First-principles data

Compound; System; Theory; Remark; Result
amorphous SnO2 network; reaction Sn-O + H2O → Sn-OH + H-O of one molecule with one Sn-O bond, at one 2.04 Å bond picked as typical, with the attacked Sn bonded to 7 O, and the leaving O to 3 Sn at angles of 109° and 133° to the bond; r2SCAN+rVV10; "a learned potential made the glass; rough, as the saddle's unstable mode wasn't resolved"; ΔE_ZPE at the TS (vs. free gas + empty glass) 0.08 eV
intermediate of the gas-phase ligand exchange Sc(Me-amd)Cp2 + BH3 → ScHCp2 + BH2N(C(CH3)(NCH3))(CH3); "singlet, with both the old and the new bonds; Me-amd: N,N'-dimethylacetamidinate"; ωB97X-D3(BJ); -; "entropy with respect to the infinitely separated reactants (298 K, 1 bar) -185.5 J/(mol K); Sc–B distance for the extra bond between the two reactants 2.61 angstrom; bond order (Mayer) of the additional Sc···B bonding interaction between the reactants 0.29; Σq_Hirshfeld (atoms of reactant 1) 0.27 e"
interstitial O near the interface of orthorhombic Hf0.5Zr0.5O2(100) on amorphous SiO2; 0.4 Å into the orthorhombic Hf0.5Zr0.5O2 from interface 1, bonded to 1 Hf + 2 O at charge +2, bonded to 1 Hf + 1 Si + 1 Zr at charge -2; HISS; "one site in one model; the defect moves or rebonds away from this site; its depth differs with its charge; the same calculation in HSE06 missed its lab check"; "spacing of the (q/q−1) and (q+1/q) charge transition levels, U_eff = ε(q/q−1) − ε(q+1/q), at q = +1 0.17 eV; spacing of the (q/q−1) and (q+1/q) charge transition levels, U_eff = ε(q/q−1) − ε(q+1/q), at q = 0 1.16 eV"
the transition state of the gas-phase oxidative addition RhCl3 + GeH4 → RhH(GeH3)Cl3; singlet path; ωB97X-D3(BJ); -; "magnitude of the imaginary wavenumber 115 cm^-1; Σq_Hirshfeld (atoms of reactant 1) -0.15 e"
freestanding Hf0.5Zr0.5O2 membrane with (111) faces and 5 cation layers, derived from the polar oIII polymorph (Pca2_1); polar axis c, Hf and Zr in alternate planes, with 1 × (O added as a peroxide) on each face per 45 Å² cell; PBEsol on r2SCAN+rVV10 geometries; "not checked against measurements; it may have no barrier to the lower form; only metastable"; vacuum level (VL) offset of the +P face with respect to the −P face -1.72 eV
reactant complex of the gas-phase oxidative addition Ru(tmm)(CO)2 + PH3 → RuH(PH2)(tmm)(CO)2; "singlet; tmm: trimethylenemethane"; ωB97X-D3(BJ); -; "length of the P–H bond that is cleaved in the reaction 1.41 angstrom; MBO of the P–H bond that breaks in the reaction 0.94; separation of the ruthenium and phosphorus atoms between which the reaction forms a bond 2.28 angstrom; Mayer bond order (MBO) of the Ru–P bond created during the reaction 0.82; separation of the ruthenium and hydrogen atoms between which the reaction forms a bond 3.18 angstrom; Mayer bond order (MBO) of the Ru–H bond created during the reaction 0.00"
gaseous BMe2(dmae); name: (2-dimethylaminoethoxy)dimethylborane; binary-encounter-Bethe (BEB) theory on Hartree-Fock orbitals with an ωB97M-V threshold; not checked against measurements; "Maxwellian EII rate coefficient at kT_e = 2 eV 4.1e-16 m³/s; Maxwellian EII rate coefficient at kT_e = 3 eV 3.3e-15 m³/s; Maxwellian EII rate coefficient at kT_e = 5 eV 2.3e-14 m³/s; Maxwellian EII rate coefficient at kT_e = 10 eV 1.3e-13 m³/s"
bilayer of GaSe-type GaInSe2 (Se-Ga-In-Se from the bottom) on GaSe-type GaInSe2 (Se-In-Ga-Se from the bottom) with its upper layer shifted 5/12 of the cell's long diagonal from AbbA AbbA stacking; sites lettered from the bottom, anions in capitals, AbbA BccB is at 1/3; r2SCAN+rVV10; not checked against measurements; "ΔE_stack w.r.t. AbbA BccB 9.79 meV per unit cell; van der Waals gap (distance between facing atomic planes) 3.305 angstrom; electrostatic potential difference (vacuum above minus vacuum below) -10.1 mV"